- LaNiZn (P-62m, No. 189), (10-10)-oriented surface, 12.3 Å thick film: DFT-PBE electron work function 2.07 eV
- GaTe, neutral Ga-site vacancy in a sheet, simulation box of 36 atoms: DFT-PBEsol electron work function 5.22 eV
- IrLi (P-6m2, No. 187), (11-20)-oriented surface, 7.9 Å thick film: RPBE electron work function 3.39 eV
- Cr3TaCN3 (P3m1), (11-20) surface, 5.5 Å film: DFT-r2SCAN (remark: doubtful) electron work function 4.14 eV
- CHfTi (R3m, No. 160), (11-20)-oriented surface, 7.9 Å thick film: DFT-PBEsol electron work function 3.17 eV
- rammelsbergite (NiAs2) (Pnnm), (100) surface, 7.0 Å film: DFT-PBE electron work function 4.62 eV
- NbN, (11-20) film, about 8 Å thick, with Hf for the outermost Nb: DFT-PBE electron work function 3.90 eV
- Al3Pt2 (P-3m1, No. 164), (10-10)-oriented surface, 3.6 Å thick film: vdW-DF-cx electron work function 4.46 eV
- NbS4W (Cm, No. 8), free-standing 2D crystal, 1-layer: rev-vdW-DF2 electron work function 6.07 eV
- CN2Ta3 (Amm2, No. 38), (010)-oriented surface, 9.2 Å thick film: DFT-PBE electron work function 4.10 eV
- CoNiSi4 (R-3m, No. 166), (11-20)-oriented surface, 5.7 Å thick film: rev-vdW-DF2 electron work function 5.02 eV
- Co2NiSi6 (Immm, No. 71), (100)-oriented surface, 3.8 Å thick film: DFT (LDA) electron work function 4.89 eV